First-principles data

Q: What does r2SCAN+U give for cubic Ba2CePtO6 (Fm-3m, #225)?
A: The E_form is -2.71 eV atom⁻¹.

Q: What does DFT (r2SCAN) give for NiPt2 (R-3m)?
A: The E_form is -0.10 eV atom⁻¹.

Q: What does r2SCANh give for tetragonal ThAl4C4 (I4/m, #87)?
A: The E_form is -0.35 eV atom⁻¹.

Q: What does DFT (r2SCAN) give for RuSi (Cmcm)?
A: The E_form is -0.50 eV atom⁻¹.
In experiments on RuSi (phase not stated), the formation enthalpy is -15.9 kcal/mol, or -0.345 eV/atom (298 K).